1. W3ZnCd2Al6 in Fmmm: LDA (remark: doubtful: it includes the strain energy of another functional's geometry) WZnAl2–WCdAl2 mixing energy (I4/mmm endmembers as reference) 10.71 meV per atom